## ZnTe (F-43m) with Ga on 6.25% of the Zn sites (1.1×10²¹ cm⁻³), periodic array of neutral dopants, at the undoped r2SCAN+rVV10 lattice, no spin-orbit coupling
HSE06 on r2SCAN geometries results
remark: not checked against measurements; its carriers are neither clearly free nor bound
calculated occupied–unoccupied gap of the doped cell on the sampled k-grid: 0.193 eV

## c-Si (Fd-3m) at a substitutional Mn doping level of 7.7×10²⁰ cm⁻³ (atomic fraction 1.56%), periodic array of neutral dopants, at the undoped r2SCAN lattice, site symmetry -43m, no spin-orbit coupling
HSE06 on r2SCAN geometries results
remark: not checked against measurements; a negative gap means that bands overlap
calculated occupied–unoccupied gap of the doped cell on the sampled k-grid: -0.383 eV

## 2H-MoS2 (P63/mmc) substitutionally doped with titanium to 3.7×10²⁰ cm⁻³ (2% of the molybdenum sites), bulk layered crystal, periodic array of neutral dopants, at the undoped r2SCAN+rVV10 lattice, no spin-orbit coupling
LAK on r2SCAN+rVV10 geometries results
remark: not checked against measurements; its carriers just fill a band of the ordered array, and might be free in a random alloy
calculated occupied–unoccupied gap of the doped cell on the sampled k-grid: 0.180 eV

## Si3Ge (P-4m2) doped with manganese to 7.5×10²⁰ cm⁻³ (2.08% of the silicon sites), ordered alloy, periodic array of neutral dopants, site beside 2 Si and 2 Ge, at the undoped r2SCAN lattice, site symmetry mm2, no spin-orbit coupling
HSE06 on r2SCAN geometries results
remark: not checked against measurements; another form is close in energy, and other methods may prefer it; a negative gap means that bands overlap; its carriers are neither clearly free nor bound
calculated occupied–unoccupied gap of the doped cell on the sampled k-grid: -0.153 eV